r²SCAN run on Ca6Au3Ge5 [Cm] finished: 5d orbital population per Au atom (occupied states) = 9.7, centre of gravity of the occupied Au 5d states with respect to the Fermi energy = -4.75 eV, 4s orbital population per Ge atom (occupied states) = 1.6, centre of gravity of the occupied Ge 4s states with respect to the Fermi energy = -8.37 eV, 4p orbital population per Ge atom (occupied states) = 3.7, centre of gravity of the occupied Ge 4p states with respect to the Fermi energy = -2.30 eV
r²SCAN run on Cs2CdSn [Cmcm] finished: 5p orbital population per Cs atom (occupied states) = 6.0, VBM-referenced center of mass of the occupied Cs 5p partial DOS = -10.24 eV, 4d orbital population per Cd atom (occupied states) = 10, VBM-referenced center of mass of the occupied Cd 4d partial DOS = -8.86 eV, 5s orbital population per Sn atom (occupied states) = 1.7, VBM-referenced center of mass of the occupied Sn 5s partial DOS = -6.27 eV